[r²SCAN+rVV10] RuI3Cl (space group Cmcm, #63): volume = 31.2 Å³ per atom
[r²SCAN] Ga4CaS7 (space group Pmn21, #31): volume = 23.9 Å³ per atom
[r²SCAN+U] Fe2AgF8 (space group C2/m, #12): volume = 12.4 Å³ per atom
[r²SCAN+rVV10] La4Sb2AsTe (space group P2/m, #10): volume = 33.1 Å³ per atom